Computed values

ScZr5Zn4 in P4/mmm, (110) surface, 9.2 Å film; hybrid DFT (HSE06); work function Φ: 3.8 eV
Heusler InCu2Gd(110) surface, 9.3 Å thick layer; PBEsol+U; work function Φ: 3.5 eV
GaZnAu2La(100) surface in I-4m2, 6.5 Å thick layer; DFT (r2SCAN); work function Φ: 3.9 eV
In2IrLa(001) surface in Cmcm, 4.1 Å thick layer; r2SCAN+SOC; work function Φ: 3.8 eV
MoV2Se6 in C2/m, freestanding sheet, layer number N = 1; DFT (r2SCAN); work function Φ: 5.3 eV
Sn5Mg(10-10) surface in P-62m, 9.8 Å thick layer; hybrid DFT (HSE06); work function Φ: 4.0 eV
Al2Zn2Sr, thin (100)-oriented layer, approximately 8 Å thick, indexed in the ordered unit cell, with In on the outermost Al sites; DFT-LDA; work function Φ: 4.1 eV
RaMnSbF in P4/nmm, (100) surface, 9.0 Å film; DFT (PBEsol) (remark: not the ground state); work function Φ: 2.6 eV
Ag4Sc(110) surface in I4/m, 9.2 Å thick layer; DFT (r2SCAN); work function Φ: 4.1 eV
LaAlSi2 in P-3m1, (11-20) surface, 6.2 Å film; hybrid DFT (HSE06); work function Φ: 3.8 eV
SbP5 in P21/m, (001) surface, 16.3 Å film; SG4; work function Φ: 4.7 eV
GaZnTi, thin (11-20)-oriented layer, ~8 Å thick; DFT (PBEsol); work function Φ: 4.6 eV
Al5NiSc3(10-10) surface in P-62m, 5.8 Å thick layer; SG4; work function Φ: 3.6 eV
Al3CuPt4(100) surface in Fmmm, 5.9 Å thick layer; DFT (PBEsol); work function Φ: 4.8 eV
MoTaB, thin (001)-oriented layer, around 8 Å in thickness, indices relative to the ordered structure's axes; vdW-DF3-opt1; work function Φ: 4.1 eV
TiNb2Se6 in C2/m, freestanding sheet, layer number N = 1; r2SCAN+rVV10; work function Φ: 5.2 eV
Fe2CaSiP, thin (100)-oriented layer, thickness of about 8 Å, with substitution of the outermost Ca by Sr; DFT (PBEsol); work function Φ: 3.6 eV
Mg3ZrAu2 in Pmc21, (110) surface, 8.1 Å film; DFT (r2SCAN); work function Φ: 3.7 eV
NiSi in P4/mmm, (101) surface, 10.1 Å film; DFT (r2SCAN); work function Φ: 4.8 eV; vs lab value: NiSi (Pnma): work function = 4.84 eV (approximate value)
Nb2CuCS2 in P3m1, (11-20) surface, 10.0 Å film; DFT (r2SCAN); work function Φ: 4.5 eV
NiAl4 in I4/mmm, (110) surface, 3.9 Å film; DFT-LDA; work function Φ: 4.5 eV
CoIrSc2(110) surface in Fm-3m, 11.1 Å thick layer; BEEF-vdW (remark: doubtful); work function Φ: 4.1 eV
PdRh5(110) surface in P4/mmm, 5.7 Å thick layer; optPBE-vdW; work function Φ: 5.2 eV
Hf2Te3(100) surface in P21/m, 13.9 Å thick layer; DFT-LDA; work function Φ: 4.5 eV
AlGaCa6(100) surface in I4/mmm, 7.9 Å thick layer; vdW-DF3-opt1; work function Φ: 3.2 eV
ScZrTe in P4/nmm, (101) surface, 10.9 Å film; DFT (PBEsol); work function Φ: 3.2 eV
GdTiO3 in Pnma, (001) surface, 5.3 Å film; DFT (r2SCAN) (remark: doubtful: the cells may be in different spin or electronic states, so their differences needn't come from the stated change); work function Φ: 3.0 eV
Y4SiGeS2 in I-4m2, (100) surface, 11.3 Å film; hybrid DFT (HSE06); work function Φ: 3.7 eV
Nb2TiCN2(110) surface in I4/mmm, 4.3 Å thick layer; hybrid DFT (HSE06); work function Φ: 2.9 eV
Cu3La2Si(10-10) surface in P63/mmc, 4.8 Å thick layer; DFT (r2SCAN); work function Φ: 2.4 eV
CoZr2Ge(001) surface in P21/m, 6.9 Å thick layer; hybrid DFT (HSE06); work function Φ: 2.9 eV
Al4Mo(001) surface in I4/m, 10.5 Å thick layer; DFT (PBEsol); work function Φ: 4.4 eV